Computed values

In-Ga-Zn oxide (amorphous, 3:2:1 metal atomic ratio), O atom (bonded to 1 In and 2 Ga at 1.79 to 2.04 Å), melt-quench model no. 7, without defects by r²SCAN with semicore states (remark: such values missed their lab check; a learned potential made the glass) → C_Q(¹⁷O) 6.07 MHz
silicon dangling bond back-bonded to three silicon atoms near the interface of SiO₂ with Si(001) (model #3), 0.8 Å into the Si from interface 2, total charge 0, reaction: Si• + HCl → Si-Cl + H by HSE06 (remark: one path at one site in one model; may include a change elsewhere in the stack; not checked against measurements) → ΔE_rxn (separated reactants → separated products) 1.27 eV
Mo(110) (clean), band of the symmetric Si-C stretch of CH3 bonded to Mo and Si (one mode per cell) at the reacting site before the step Cl* + SiMe3* → SiMe3Cl (earlier: SiMe3Cl dissociates at its bond to Cl), cell area 1.1 nm² by rev-vdW-DF2 (remark: not checked against measurements) → absolute IR intensity A per cell (E-field perpendicular to the surface) 2.8 km/mol
silylated α-cristobalite SiO₂(101) (OSiMe3 coverage 2.4 nm⁻², OH coverage 2.4 nm⁻²), band of the umbrella of CH3 bonded to Si (2 modes per cell) at the reacting site before the step O-H* + SiMe3(NMe2) → O-SiMe3* + HNMe2, cell area 1.6 nm² by rev-vdW-DF2 (remark: not checked against measurements; one of several forms of this termination) → absolute IR intensity A per cell (E-field perpendicular to the surface) 1.5 km/mol
amorphous Si:H at 10 at.% H concentration (cell composition H₁₂Si₁₀₈), reaction Si-Si + HBr → Si-Br + H-Si of one molecule with one Si-Si bond, scission of a representative 2.31 Å Si–Si bond, attacked end attached to 4 Si, leaving end to 4 Si at 100°, 103° and 109° relative to the scissile bond by r²SCAN+rVV10 (remark: this method missed its lab check on reaction energies; a learned potential made the glass; other bonds change too; some cells of the glass have a lower form; the molecule splits at another bond first; the attacked bond doesn't fully break) → change in Gibbs free energy on reaction at 1 bar per gaseous species and 25 °C 2.71 eV, change in Gibbs free energy on reaction at 1 bar per gaseous species and 400 °C 3.30 eV, change in Gibbs free energy on reaction at 1 bar per gaseous species and 900 °C 4.04 eV
CH₃CH₂I* → CH₃CHI* + H* on Ru(0001) precovered with 9.8 O/nm², surface cell area 1.02 nm² by rev-vdW-DF2 (remark: not checked against measurements) → reaction energy for separately adsorbed reactants and products 0.54 eV
distorted cubic TaN(100) without adsorbates, intact adsorbed benzotriazole, adsorbed at an areal density of 0.65/nm² by r²SCAN on r²SCAN+rVV10 geometries (remark: the thin slab distorts; the surface is metastable, as it has a lower form) → work function after adsorption 3.26 eV
SiICH₃* dissociation into CH₃* and SiI* on the Si/Ti-terminated Ti₅Si₃(0001) surface by rev-vdW-DF2 (remark: this method missed its lab check; the program warned about an electronic state; the saddle has no imaginary mode on a rigid slab) → activation energy from the adsorbed reactant 1.23 eV
gas-phase ligand exchange between TaBr₅ and BCl₃ to form TaBr₄Cl and BBrCl₂ by PW6B95-D3(BJ)//ωB97X-D3(BJ) (remark: not checked against measurements) → singlet TS enthalpy at 298 K with respect to the isolated reactants (step 2 of 2) 6.6 kJ/mol
bare WC(0001), ending in W, ordered monolayer of the phosphonic acid C6H7O3P (R-PO(OH)2 → RPO3H* + ½ H2, R = phenyl) by r²SCAN+rVV10 on rev-vdW-DF2 geometries (remark: this kind of calculation missed its lab check) → optimal packing density among 3.42, 3.9 and 4.55 (lowest energy per molecule) 4.55 molecules/nm²
Nb₄N₃ [I4/mmm, tetragonal], nitrogen-site nickel (NiN), most stable of the symmetry-inequivalent sites by optB86b-vdW on r²SCAN geometries (remark: not checked against measurements) → dissolution energy of Ni with bulk Ni and N₂ as reference states 4.93 eV
bare (101̄0) face of AlN, reaction N2H4(g) → N2H3* + H* (dissociative adsorption; N2H3 goes to the Al atom and H to the N atom) at two top atoms that face each other across a trough (bare Al and bare N), 1.23 nm² supercell by HSE06-D3(BJ)//r²SCAN+rVV10 (remark: not checked against measurements) → reactant Ead (negative for exothermic adsorption) -2.70 eV, reaction energy relative to the separated reactants -3.32 eV